DFT results

The (001) surface of GdCrO3 (Pnma) (10.5 Å film) was studied in DFT-HSE06 (remark: not the ground state), where its ionization potential equals 5.67 eV.
Within DFT-r2SCAN, the point defect Va(Ru)[0] in hexagonal niobium ruthenium germanide (NbRuGe) (P-6m2) (36 atoms/cell) is found to have a density of states within about 0.4 eV of the Fermi level of 0.553 states/eV per atom.
Within PET-OMat-S (machine-learned potential), orthorhombic CoIr2Cu3Al3 intermetallic (Fmm2) is found to have a shear modulus (Hill average) of 70.02 GPa, a Young's modulus (Hill average) of 184.7 GPa, a highest zone-centre vibration of the computed cell of 375.7 cm⁻¹, an energy of mixing from CoCuAl and IrCuAl in the I4mm structure of 1.813 meV/atom, a Poisson's ratio (Hill average) of 0.319 and a longitudinal speed of sound in a polycrystal of 5.085 km/s.
The point defect Ta(Ti) in orthorhombic TiNb6Ga intermetallic (Amm2) (substituted fraction x = 1/4) was studied in DFT-r2SCAN, where its substitution energy equals 0.17 eV.
The point defect Va(Cd)[0] (site 2 of 4) in monoclinic Cd4ZnS3Se2 (Cm) (30 atoms/cell) was studied in DD-RSH-CAM, where its theoretical widest gap near the Fermi level equals 2.404 eV and its theoretical gap between filled and empty levels equals 2.404 eV.
The (0001) surface of Mg4PdAu2 (R-3m) (14.6 Å film) was studied in DFT-r2SCAN, where its theoretical band gap equals 0.00 eV.
Within PBEsol+DMFT, TiTaSe4 (P-1) is found to have a largest lasting moment of a d shell in the paramagnet of 0.150 μB, a largest instantaneous moment of a d shell of 1.512 μB and a mass enhancement of the quasiparticles of 1.091.
NiAl2Ru2 (P4/m) was studied in PET-OMat-S (machine-learned potential), where its volume equals 13.1 Å³ per atom.
The (010) face of orthorhombic V4Pd intermetallic (Fmmm) (8.5 Å thick) was studied in DFT-PBEsol, where its work function equals 4.88 eV.
The (100) face of orthorhombic hafnium cobalt silicide (HfCoSi3) (Cmmm) (7.6 Å thick) was studied in DFT-r2SCAN, where its density of states within about 0.2 eV of the Fermi level equals 0.569 states/eV per atom.
Ge substituting for Al in PtZn2Al (P63/mmc) (1 in 8) was studied in r2SCAN+SOC, where its substitution energy equals 0.98 eV.
Within DFT-HSE06, the (100) face of orthorhombic LaSeCl (Pnma) (7.5 Å thick) is found to have a mean distance to the nearest neighbour of 2.947 Å, a distance between the film's outermost nuclei of 6.524 Å and a shortest distance between two atoms of 2.881 Å.
Within MGGAC, the point defect Ru(Zn) in tetragonal ZnTa2O6 (zinc tantalate) (P4_2/mnm) (substituted fraction x = 1/4) is found to have a theoretical gap between filled and empty levels of 1.272 eV.
Within HISS+SOC, a (100)-oriented slab of potassium lithium sulfide (KLiS) (approximately 13 Å thick, with Rb on the outermost K sites) is found to have a theoretical smallest direct gap of 3.660 eV.
The (001) face of tetragonal LaAu4 intermetallic (I4/mmm) (4.8 Å thick) was studied in DFT-r2SCAN, where its mean distance to the nearest neighbour equals 2.763 Å, its distance between the film's outermost nuclei equals 2.630 Å and its shortest distance between two atoms equals 2.695 Å.
Within r2SCAN+SOC, the (010) face of orthorhombic Rh5Sn intermetallic (Cmmm) (5.8 Å thick) is found to have a work function of 4.85 eV.
tetragonal Sr5Mg4Zn intermetallic (P4/mmm) was studied in DFT-PBEsol, where its density of states within about 0.2 eV of the Fermi level equals 0.817 states/eV per atom, its shear modulus (Hill average) equals 13.94 GPa, its Young's modulus (Hill average) equals 34.42 GPa, its elastic constant C11 equals 33.96 GPa, its elastic constant C12 equals 14.38 GPa and its elastic constant C13 equals 16.85 GPa.
Within DFT-HSE06, the (100) surface of LaAuZn2In (I-4m2) (8.7 Å film) is found to have a work function of 3.72 eV.
Within DFT-r2SCAN, the point defect Fe(Ru) (next to 7 Al and 1 Mo) in orthorhombic MoRu6Al5 intermetallic (Immm) (substituted fraction x = 1/12) is found to have a lattice constant a of 4.243 Å, a lattice constant b of 5.984 Å, a lattice constant c of 12.66 Å, a mean distance from the doped site to its 8 nearest neighbours of 2.560 Å and a change in volume per atom of -0.935 %.
Within WC, the (11-20) face of trigonal barium calcium bromide (BaCa2Br6) (P-31m) (7.4 Å thick) is found to have an ionization potential of 6.77 eV.
Within HISS, Fe substituting for Ni (site 2 of 4) in Pd3Ni7 (P-6m2) (14.3% Fe) (remark: doubtful: the cell isn't fully relaxed) is found to have a density of states within about 0.4 eV of the Fermi level of 0.354 states/eV per atom, a spin polarisation near the Fermi level of -38.77 %, a net spin moment of the cell of 10.35 μB and a largest spin moment on one atom of 3.408 μB.
Within DFT-r2SCAN, the point defect Y(i)[0] in hexagonal CaYPd6 intermetallic (P-6m2) (24-atom cell, chemical potentials of the pure elements) (remark: doubtful: the cell, or its vacuum, may be too small for this result) is found to have a defect formation energy of 1.78 eV.
The point defect Va(S)[0] in hexagonal Nb2SSe3 (P-6m2) (36 atoms/cell) was studied in r2SCAN+D3(BJ), where its mean outward shift of the defect site's first shell of neighbours equals 0.236 Å and its largest shift of a host atom equals 0.695 Å.
Hf3InN2 (P63/mmc) was studied in DFT (LDA), where its density of states within about 0.4 eV of the Fermi level equals 0.448 states/eV per atom.